r2SCAN+rVV10 run on TlPdSe (C2/m) finished: plasma frequency ω_p = 1.66 eV, root-mean-square Fermi velocity = 4.70 ×10⁵ m/s, ρ_0 × λ = 89.0 ×10⁻¹⁶ Ω m², minimum plasma energy ħω_p = 0.86 eV, plasma frequency along the direction where it is highest = 2.10 eV, product of bulk resistivity and mean free path (ρ_0λ) along the optimal axis = 55.2 ×10⁻¹⁶ Ω m²
r²SCAN run on MgAg₅ (P-62m) finished: plasma frequency ω_p = 8.05 eV, root-mean-square Fermi velocity = 12.5 ×10⁵ m/s, ρ_0 × λ = 9.90 ×10⁻¹⁶ Ω m², minimum plasma energy ħω_p = 7.87 eV, plasma frequency along the direction where it is highest = 8.38 eV, product of bulk resistivity and mean free path (ρ_0λ) along the optimal axis = 9.47 ×10⁻¹⁶ Ω m²
r²SCAN run on RhSnAs (P21/c) finished: plasma frequency ω_p = 3.60 eV, root-mean-square Fermi velocity = 4.81 ×10⁵ m/s, ρ_0 × λ = 19.6 ×10⁻¹⁶ Ω m², minimum plasma energy ħω_p = 2.70 eV, plasma frequency along the direction where it is highest = 4.15 eV, product of bulk resistivity and mean free path (ρ_0λ) along the optimal axis = 16.0 ×10⁻¹⁶ Ω m²
r²SCAN run on Ag₃In (I4/mmm) finished: plasma frequency ω_p = 7.81 eV, root-mean-square Fermi velocity = 12.4 ×10⁵ m/s, ρ_0 × λ = 10.4 ×10⁻¹⁶ Ω m², minimum plasma energy ħω_p = 7.55 eV, plasma frequency along the direction where it is highest = 7.94 eV, product of bulk resistivity and mean free path (ρ_0λ) along the optimal axis = 10.2 ×10⁻¹⁶ Ω m²
r²SCAN run on Y₂Pt₃Zn₅ (Cmc2₁) finished: plasma frequency ω_p = 3.27 eV, root-mean-square Fermi velocity = 4.29 ×10⁵ m/s, ρ_0 × λ = 21.2 ×10⁻¹⁶ Ω m², minimum plasma energy ħω_p = 1.93 eV, plasma frequency along the direction where it is highest = 4.54 eV, product of bulk resistivity and mean free path (ρ_0λ) along the optimal axis = 11.4 ×10⁻¹⁶ Ω m²
r²SCAN run on Zr₂P (Pnma) finished: plasma frequency ω_p = 2.63 eV, root-mean-square Fermi velocity = 2.50 ×10⁵ m/s, ρ_0 × λ = 19.5 ×10⁻¹⁶ Ω m², minimum plasma energy ħω_p = 2.32 eV, plasma frequency along the direction where it is highest = 3.06 eV, product of bulk resistivity and mean free path (ρ_0λ) along the optimal axis = 14.8 ×10⁻¹⁶ Ω m²
r²SCAN run on CaCo₁₂B₆ (R-3m) finished: plasma frequency ω_p = 2.64 eV, root-mean-square Fermi velocity = 2.28 ×10⁵ m/s, ρ_0 × λ = 20.3 ×10⁻¹⁶ Ω m², minimum plasma energy ħω_p = 2.16 eV, plasma frequency along the direction where it is highest = 2.85 eV, product of bulk resistivity and mean free path (ρ_0λ) along the optimal axis = 18.4 ×10⁻¹⁶ Ω m²
r²SCAN run on La3Ga2Sn3 (Cmcm) finished: plasma frequency ω_p = 2.73 eV, root-mean-square Fermi velocity = 4.96 ×10⁵ m/s, ρ_0 × λ = 33.4 ×10⁻¹⁶ Ω m², minimum plasma energy ħω_p = 2.60 eV, plasma frequency along the direction where it is highest = 2.93 eV, product of bulk resistivity and mean free path (ρ_0λ) along the optimal axis = 28.8 ×10⁻¹⁶ Ω m²
r²SCAN run on Ba₂MgPt₄Ga₃ (P-4m2) finished: plasma frequency ω_p = 4.47 eV, root-mean-square Fermi velocity = 6.03 ×10⁵ m/s, ρ_0 × λ = 15.5 ×10⁻¹⁶ Ω m², minimum plasma energy ħω_p = 3.59 eV, plasma frequency along the direction where it is highest = 4.86 eV, product of bulk resistivity and mean free path (ρ_0λ) along the optimal axis = 12.9 ×10⁻¹⁶ Ω m²
r2SCAN+rVV10 run on Rb₃InPu₃S₈ (R-3m) finished: plasma frequency ω_p = 0.27 eV, root-mean-square Fermi velocity = 0.37 ×10⁵ m/s, ρ_0 × λ = 349 ×10⁻¹⁶ Ω m², minimum plasma energy ħω_p = 0.04 eV, plasma frequency along the direction where it is highest = 0.33 eV, product of bulk resistivity and mean free path (ρ_0λ) along the optimal axis = 241 ×10⁻¹⁶ Ω m²
r²SCAN run on Sr₂Ga₃Ge₄ (Cmce) finished: plasma frequency ω_p = 3.87 eV, root-mean-square Fermi velocity = 6.24 ×10⁵ m/s, ρ_0 × λ = 22.3 ×10⁻¹⁶ Ω m², minimum plasma energy ħω_p = 2.51 eV, plasma frequency along the direction where it is highest = 4.72 eV, product of bulk resistivity and mean free path (ρ_0λ) along the optimal axis = 15.8 ×10⁻¹⁶ Ω m²
r²SCAN run on Mg₂Au₄Al₃ (Cmce) finished: plasma frequency ω_p = 5.32 eV, root-mean-square Fermi velocity = 8.28 ×10⁵ m/s, ρ_0 × λ = 15.3 ×10⁻¹⁶ Ω m², minimum plasma energy ħω_p = 4.73 eV, plasma frequency along the direction where it is highest = 6.04 eV, product of bulk resistivity and mean free path (ρ_0λ) along the optimal axis = 12.5 ×10⁻¹⁶ Ω m²
r2SCAN+U run on RbMn₂Ti₂O₇ (Imm2) finished: plasma frequency ω_p = 1.51 eV, root-mean-square Fermi velocity = 3.61 ×10⁵ m/s, ρ_0 × λ = 78.2 ×10⁻¹⁶ Ω m², minimum plasma energy ħω_p = 0.04 eV, plasma frequency along the direction where it is highest = 2.61 eV, product of bulk resistivity and mean free path (ρ_0λ) along the optimal axis = 26.1 ×10⁻¹⁶ Ω m²
r²SCAN run on beta-SrSi₂ finished: plasma frequency ω_p = 3.60 eV, root-mean-square Fermi velocity = 6.45 ×10⁵ m/s, ρ_0 × λ = 25.3 ×10⁻¹⁶ Ω m², minimum plasma energy ħω_p = 2.93 eV, plasma frequency along the direction where it is highest = 3.90 eV, product of bulk resistivity and mean free path (ρ_0λ) along the optimal axis = 22.1 ×10⁻¹⁶ Ω m²
r²SCAN run on V₆Cr₅Co (Immm) finished: plasma frequency ω_p = 4.42 eV, root-mean-square Fermi velocity = 3.88 ×10⁵ m/s, ρ_0 × λ = 11.2 ×10⁻¹⁶ Ω m², minimum plasma energy ħω_p = 3.87 eV, plasma frequency along the direction where it is highest = 4.95 eV, product of bulk resistivity and mean free path (ρ_0λ) along the optimal axis = 9.43 ×10⁻¹⁶ Ω m²
r²SCAN run on SrMg₃Si₃ (Cmcm) finished: plasma frequency ω_p = 2.45 eV, root-mean-square Fermi velocity = 5.85 ×10⁵ m/s, ρ_0 × λ = 56.0 ×10⁻¹⁶ Ω m², minimum plasma energy ħω_p = 0.78 eV, plasma frequency along the direction where it is highest = 3.18 eV, product of bulk resistivity and mean free path (ρ_0λ) along the optimal axis = 38.8 ×10⁻¹⁶ Ω m²
r²SCAN run on NbMn₂Ga₅ (I4/mmm) finished: plasma frequency ω_p = 3.44 eV, root-mean-square Fermi velocity = 4.00 ×10⁵ m/s, ρ_0 × λ = 17.9 ×10⁻¹⁶ Ω m², minimum plasma energy ħω_p = 3.07 eV, plasma frequency along the direction where it is highest = 3.61 eV, product of bulk resistivity and mean free path (ρ_0λ) along the optimal axis = 16.3 ×10⁻¹⁶ Ω m²
r²SCAN run on Sc₂Ni₂Cu (Immm) finished: plasma frequency ω_p = 3.49 eV, root-mean-square Fermi velocity = 3.46 ×10⁵ m/s, ρ_0 × λ = 15.4 ×10⁻¹⁶ Ω m², minimum plasma energy ħω_p = 2.56 eV, plasma frequency along the direction where it is highest = 4.64 eV, product of bulk resistivity and mean free path (ρ_0λ) along the optimal axis = 9.67 ×10⁻¹⁶ Ω m²
r²SCAN run on MnGa₄Al (I4/mcm) finished: plasma frequency ω_p = 3.48 eV, root-mean-square Fermi velocity = 4.12 ×10⁵ m/s, ρ_0 × λ = 18.2 ×10⁻¹⁶ Ω m², minimum plasma energy ħω_p = 2.80 eV, plasma frequency along the direction where it is highest = 3.78 eV, product of bulk resistivity and mean free path (ρ_0λ) along the optimal axis = 16.0 ×10⁻¹⁶ Ω m²
r²SCAN run on YPt2GeSi (P4/nmm) finished: plasma frequency ω_p = 4.71 eV, root-mean-square Fermi velocity = 5.31 ×10⁵ m/s, ρ_0 × λ = 12.8 ×10⁻¹⁶ Ω m², minimum plasma energy ħω_p = 2.94 eV, plasma frequency along the direction where it is highest = 5.38 eV, product of bulk resistivity and mean free path (ρ_0λ) along the optimal axis = 10.0 ×10⁻¹⁶ Ω m²
r²SCAN run on ScZr₄Zn₅ (P4/mmm) finished: plasma frequency ω_p = 2.38 eV, root-mean-square Fermi velocity = 2.69 ×10⁵ m/s, ρ_0 × λ = 27.2 ×10⁻¹⁶ Ω m², minimum plasma energy ħω_p = 2.04 eV, plasma frequency along the direction where it is highest = 2.53 eV, product of bulk resistivity and mean free path (ρ_0λ) along the optimal axis = 24.6 ×10⁻¹⁶ Ω m²
r²SCAN run on CrV₂Te₃Se (Cm) finished: plasma frequency ω_p = 0.93 eV, root-mean-square Fermi velocity = 1.70 ×10⁵ m/s, ρ_0 × λ = 130 ×10⁻¹⁶ Ω m², minimum plasma energy ħω_p = 0.53 eV, plasma frequency along the direction where it is highest = 1.14 eV, product of bulk resistivity and mean free path (ρ_0λ) along the optimal axis = 80.7 ×10⁻¹⁶ Ω m²
r2SCAN+rVV10 run on Pd2PtBi6 (P-31m) finished: plasma frequency ω_p = 4.25 eV, root-mean-square Fermi velocity = 6.05 ×10⁵ m/s, ρ_0 × λ = 17.9 ×10⁻¹⁶ Ω m², minimum plasma energy ħω_p = 4.19 eV, plasma frequency along the direction where it is highest = 4.38 eV, product of bulk resistivity and mean free path (ρ_0λ) along the optimal axis = 17.3 ×10⁻¹⁶ Ω m²
r²SCAN run on Y6GaAl5 (Cmmm) finished: plasma frequency ω_p = 3.66 eV, root-mean-square Fermi velocity = 5.96 ×10⁵ m/s, ρ_0 × λ = 23.5 ×10⁻¹⁶ Ω m², minimum plasma energy ħω_p = 3.65 eV, plasma frequency along the direction where it is highest = 3.67 eV, product of bulk resistivity and mean free path (ρ_0λ) along the optimal axis = 23.3 ×10⁻¹⁶ Ω m²
r²SCAN run on HfPd (Pm-3m) finished: plasma frequency ω_p = 6.52 eV, root-mean-square Fermi velocity = 6.00 ×10⁵ m/s, ρ_0 × λ = 7.04 ×10⁻¹⁶ Ω m²
r²SCAN run on MgRuSn (Imma) finished: plasma frequency ω_p = 4.23 eV, root-mean-square Fermi velocity = 5.84 ×10⁵ m/s, ρ_0 × λ = 17.3 ×10⁻¹⁶ Ω m², minimum plasma energy ħω_p = 3.62 eV, plasma frequency along the direction where it is highest = 4.69 eV, product of bulk resistivity and mean free path (ρ_0λ) along the optimal axis = 15.4 ×10⁻¹⁶ Ω m²
r²SCAN run on Sr₂Pd₄Zn₃Ga (P-4m2) finished: plasma frequency ω_p = 4.30 eV, root-mean-square Fermi velocity = 5.67 ×10⁵ m/s, ρ_0 × λ = 17.0 ×10⁻¹⁶ Ω m², minimum plasma energy ħω_p = 3.32 eV, plasma frequency along the direction where it is highest = 4.72 eV, product of bulk resistivity and mean free path (ρ_0λ) along the optimal axis = 14.3 ×10⁻¹⁶ Ω m²
r²SCAN run on Ag₂Au₃In (Pmmn) finished: plasma frequency ω_p = 7.01 eV, root-mean-square Fermi velocity = 11.3 ×10⁵ m/s, ρ_0 × λ = 11.8 ×10⁻¹⁶ Ω m², minimum plasma energy ħω_p = 5.73 eV, plasma frequency along the direction where it is highest = 8.21 eV, product of bulk resistivity and mean free path (ρ_0λ) along the optimal axis = 8.92 ×10⁻¹⁶ Ω m²
r²SCAN run on Zn2Al (I4/mmm) finished: plasma frequency ω_p = 11.21 eV, root-mean-square Fermi velocity = 16.1 ×10⁵ m/s, ρ_0 × λ = 6.48 ×10⁻¹⁶ Ω m², minimum plasma energy ħω_p = 11.18 eV, plasma frequency along the direction where it is highest = 11.22 eV, product of bulk resistivity and mean free path (ρ_0λ) along the optimal axis = 6.39 ×10⁻¹⁶ Ω m²
r²SCAN run on YHfSi (P4/nmm) finished: plasma frequency ω_p = 2.89 eV, root-mean-square Fermi velocity = 3.57 ×10⁵ m/s, ρ_0 × λ = 22.1 ×10⁻¹⁶ Ω m², minimum plasma energy ħω_p = 1.69 eV, plasma frequency along the direction where it is highest = 3.33 eV, product of bulk resistivity and mean free path (ρ_0λ) along the optimal axis = 17.0 ×10⁻¹⁶ Ω m²
r²SCAN run on Zr3Cu3Al2 (P-62m) finished: plasma frequency ω_p = 2.48 eV, root-mean-square Fermi velocity = 2.24 ×10⁵ m/s, ρ_0 × λ = 19.5 ×10⁻¹⁶ Ω m², minimum plasma energy ħω_p = 1.77 eV, plasma frequency along the direction where it is highest = 2.76 eV, product of bulk resistivity and mean free path (ρ_0λ) along the optimal axis = 16.6 ×10⁻¹⁶ Ω m²
r²SCAN run on NaSr₃Mg₈ (R3m) finished: plasma frequency ω_p = 3.92 eV, root-mean-square Fermi velocity = 5.37 ×10⁵ m/s, ρ_0 × λ = 19.3 ×10⁻¹⁶ Ω m²